Calculated properties

When the reaction Al-O + HCl → Al-Cl + H-O of one molecule with one Al-O bond in amorphous Al3O3N network (one representative scissile bond of 1.76 Å making angles of 93° and 137° at O, first shells: 2 O and 2 N around the attacked Al, 3 Al around the leaving O) is calculated with PBE0-D3(BJ) on r2SCAN+rVV10 geometries (remark: a learned potential made the glass; the attacked bond doesn't fully break), the calculated E_g (Γ point, TS) is 5.59 eV and the calculated zone-centre energy gap of the cell at the product geometry is 5.65 eV.
We ran r2SCAN ΔSCF on r2SCAN+rVV10 geometries on a Mo atom (bonded to 6 C) of intact adsorbed Mo(CO)6 on amorphous HfO2 with a surface fluorine density of 6.7 nm⁻² (adsorbate coverage of 0.84 per nm²) (remark: its lab check passed, but had no case like this; one small patch, and a learned potential made the glass; the surface is metastable, as it has a lower form; its calibration, in a metal, may not carry over; less sure for a transition metal in a compound) and found that its E_B(Mo 3d5/2) (adsorbate-free surface E_vac = 0, calibrated to one experimental line) is 234.80 eV.
We ran rev-vdW-DF2 on SiH adsorbed on the Si-terminated Mo3Si(110) surface pre-covered by 8.9 C nm⁻² (slab cell with a surface area of 1.35 nm²) (remark: the surface itself rearranges; the layer rearranges into a higher form than its reference, and a lower one may exist; may include a further rebuilding of the surface) and found that its minimum Si-Si bond length between adsorbate and surface is 2.36 Å, its nearest surface Mo distance from adsorbate Si is 2.53 Å and its Si-H bond length of the adsorbed species is 1.51 Å.
We ran r²SCAN on orthorhombic Pmc2₁ MgZnO2 with Ce at 2.6×10²¹ cm⁻³ on 12.5% of Zn sites (ordered alloy, periodic array of neutral dopants, at the undoped r2SCAN lattice, site symmetry m) (remark: not checked against measurements) and found that its avg. NN bond length at the Ce atom is 2.241 Å, its min. NN distance of Ce is 2.227 Å, its d_max(Ce–NN) is 2.276 Å, its Ce displacement from the substitutional site is 0.11 Å, its magnetic moment per impurity atom is 1.15 μ_B and its mean undoped-host bond length at the substitution site is 1.982 Å.
We ran HSE06 ΔSCF on r2SCAN geometries on Al incorporated on the Ga sublattice adjacent to Sc incorporated on the Ga sublattice (AlGa–ScGa) in wurtzite gallium nitride (P6_3mc) (charge 0, atom: Al with 4 N at 1.88 to 1.91 Å, part of the defect) (remark: such values missed their lab check, which had only other elements) and found that its Al 2p core-level shift with respect to Al_Ga in the 0 charge state is -0.05 eV.
When Mn incorporated on the Ti sublattice (MnTi) in rutile titanium dioxide (charge -2, spin 5/2, about D2h symmetry, nucleus: Ti with 6 O at 1.87 to 1.99 Å, 3.56 Å from the atom with the most spin, mean of 4 alike) is calculated with DD-PBE0 on HSE06 geometries, the Voronoi spin population of the atom is 0.037 electrons.
When the product complex of the gas-phase protolysis MoHCp(CO)3 + CH3OH → MoH(CH3O)(CO)3 + CpH (calculated as a singlet) is calculated with ωB97M-V//ωB97X-D3(BJ) (remark: not checked against measurements), the 298 K enthalpy referenced to the isolated reactants is 156.7 kJ/mol.
We ran PBEsol on HSE06 geometries on Ni on Zr's site in monoclinic ZrO2 (P21/c) (charge +1, spin 1/2, about C1 symmetry, nucleus: Zr with 7 O at 2.03 to 2.47 Å, 2.47 Å from the atom with the most spin) (remark: not checked against measurements; a lower, rearranged state exists) and found that its e²qQ/h (⁹¹Zr) is -46.9 MHz.
When the reaction Si2H6(g) → SiH3* + SiH3* (dissociative adsorption; SiH3 goes to the In atom and SiH3 to the As atom) at a threefold atom at the trench's edge and the dimer atom that it bears (bare In and bare As) on InAs(001)-β2(2×4), clean (in-plane supercell area 2.96 nm²) is calculated with r2SCAN+rVV10 (remark: the path's product lies well above the lowest), the Si-In bond length of the newly formed bond in the product is 2.76 Å and the Si-As bond length of the newly formed bond in the product is 2.34 Å.
We ran r²SCAN on an ordered alloy with Be on 1 of 16 Ge sites in Ge (Fd-3m) (neutral Ge15Be cell of symmetry R3m, in tension along [111], other stresses relaxed) and found that its volume strain ε_V in tension at ε = 1% is 0.8 %, its volume strain ε_V in tension at ε = 2.5% is 1.7 %, its volume strain ε_V in tension at ε = 5% is 3.0 %, its volume strain ε_V in tension at ε = 7.5% is 4.3 %, its volume strain ε_V in tension at ε = 10% is 6.2 % and its volume strain ε_V in tension at ε = 12.5% is 8.0 %.
We ran HSE06-D3(BJ)//r2SCAN+rVV10 on the reaction Hf(Me2amd)2* + 2 F* → HfF2(Me2amd)2(g) (Me2amd = N,N'-dimethylacetamidinate) at the added Hf atom (originally bonded to 6 F) on HfF4(100) with a single HfF4 unit added (1.52 nm² slab cell) (remark: not checked against measurements) and found that its ΔE_des of the etch product is 3.01 eV.
When the reaction [Pt(C2HO4)(H2O)3]⁺ ⇌ [Pt(C2O4)(H2O)2] + H2O + H⁺ in aqueous solution (ligand, in any protonation state: oxalate) is calculated with ωB97M-V/SMD//B3LYP-D4 with 12 explicit outer waters plus a DLPNO-CCSD(T) correction found without them (remark: the same calculation in ωB97M-V/SMD missed its lab check; the method's mean absolute error on like measurements is 1.9 log units), the acid dissociation exponent at 25 °C is -5.2.